Simulation summary

Within rev-vdW-DF2, a 4-layer stack of WSe2 in AbA BcB AbA BaB stacking (sites lettered from the bottom, anions in capitals) (remark: not checked against measurements) is found to have a lattice constant a (taken from the isolated layer and kept fixed) of 3.299 Å, an interlayer binding energy per unit area per interface of 22.66 meV/Å^2, a ΔV (top vacuum − bottom vacuum) of 0.0 mV and a 2D polarization Pz (+z upward, normal to the layers) of 0.000 pC/m.

An In atom (bonded to 5 O and 1 H; to 5 O without the defect; 2.04 Å from the defect) at interstitial H (charge -1; as H on metal; nearest metals Zn at 1.6 Å, In at 2.0 Å, Zn at 3.0 Å, Ga at 3.1 Å and Zn at 3.2 Å) in amorphous phase of In-Ga-Zn-O with 5:1:6 cation stoichiometry was studied in LAK on r2SCAN geometries (remark: such values missed their lab check, which had only other elements; a learned potential made the glass; usually not the lowest form at this charge), where its ¹¹⁵In C_Q equals -86 MHz.

Within CCSD(T)//ωB97X-D3(BJ), gaseous Se(OEt) (name: ethoxoselenium) (remark: not checked against measurements) is found to have a vertical ionization potential of 8.75 eV, an adiabatic ionization energy of 8.57 eV, a vertical electron affinity EA_v of 1.59 eV, an adiabatic electron affinity EA_ad of 1.87 eV and a VDE (anion) of 1.97 eV.

wurtzite Al0.75Sc0.25N with Si on 6.25% of the cation sites and compensating vacancies on 2.08% of the cation sites (stress-free, one quasi-random Al32Sc12Si3N48 cell) was studied in r2SCAN (remark: the same calculation in r2SCAN+rVV10 missed its lab check), where its optical dielectric constant normal to the c-axis equals 4.78 and its ε∞ (E ∥ c) equals 5.00.